First-principles data

HSE06 predicts that the (010) monoclinic Co2Pt2NiAl surface (#12) (3.7-Å-thick slab) (remark: doubtful: the cells may be in different spin or electronic states, so their differences needn't come from the stated change) has a work function of 4.68 eV.
HISS gives a (100) film of Rh6CoPt2 (about 11 Å thick (on the ordered crystal's own axes), with Ru for the outermost Rh) (remark: doubtful) a work function of 4.15 eV.
PBEsol predicts that the (11-20) trigonal BaSc2S3 surface (#164) (7.6-Å-thick slab) has a work function of 2.51 eV.
HSE06 predicts that the (100) orthorhombic YIrZn surface (#63) (6.2-Å-thick slab) has a work function of 3.52 eV.
r2SCAN+rVV10 gives the (10-10) trigonal Sc3AgIn2 surface (#164) (4.3-Å-thick slab) a work function of 3.61 eV.
r2SCAN+rVV10 gives the (0001) surface of Mn2Ga2Si (P-3m1) (10.0 Å film) a work function of 4.42 eV.
HSE06 predicts that the (100) surface of VGe2 (I4/mmm) (9.7 Å film) has a work function of 4.80 eV.
HSE06 predicts that the (001) surface of Ru2Rh3Pt4 (C2/m) (11.6 Å film) has a work function of 5.36 eV.
PBEsol predicts that the (110) surface of Sr4AuGa (P4/mmm) (8.2 Å film) has a work function of 2.79 eV.
LDA predicts that a free-standing 2D crystal of monoclinic TaMoS2Se2 (#10) (layer number N = 1) (remark: doubtful) has a work function of 6.12 eV.
PBEsol predicts that the (10-10) hexagonal Zr3Ni4Si2 surface (#189) (10.9-Å-thick slab) has a work function of 3.86 eV.
GAM predicts that the (11-20) surface of RhTeS2 (R-3m) (8.8 Å film) has a work function of 4.78 eV.
HSE03 predicts that the (11-20) trigonal Pt3CuAl6 surface (#156) (6.3-Å-thick slab) has a work function of 4.65 eV.
optB88-vdW gives a (110) film of LaCoPdP2 (about 8 Å thick ({100} on the underlying tetragonal axes), with Ru for the outermost Co) a work function of 3.93 eV.
PBEsol predicts that the (010) monoclinic Sr2Ga2Al surface (#12) (4.6-Å-thick slab) has a work function of 2.54 eV.
mBEEF predicts that the (010) orthorhombic MnFeGe surface (#59) (7.5-Å-thick slab) has a work function of 4.52 eV.
r2SCAN+rVV10 predicts that the (100) surface of Fe7Ir (I4/mmm) (4.0 Å film) has a work function of 4.81 eV.
r2SCAN gives the (001) monoclinic PdAuCu3 surface (#15) (8.7-Å-thick slab) a work function of 4.95 eV.
PBEsol+D3(BJ) gives the (11-20) rhombohedral InAu2Sb surface (#166) (10.4-Å-thick slab) (remark: doubtful: the cell's symmetry or starting geometry may have kept it from a lower structure) a work function of 4.54 eV.
r2SCAN predicts that the (11-20) hexagonal Y2TeSe surface (#194) (4.1-Å-thick slab) has a work function of 3.58 eV.
r2SCAN predicts that the (110) surface of V3Mn (Fm-3m) (8.2 Å film) has a work function of 4.77 eV.
PBEsol gives a (110) thin film of RhCo (around 9 Å thick, {100} surface in the parent cubic setting, substitutional Al on the outermost Co sites) a work function of 5.02 eV.
LDA gives the (11-20) surface of Ag2Cu5 (R-3m) (4.0 Å film) a work function of 4.73 eV.
r2SCAN predicts that the (100) monoclinic Ta4CS5 surface (#12) (7.3-Å-thick slab) (remark: doubtful) has a work function of 4.16 eV.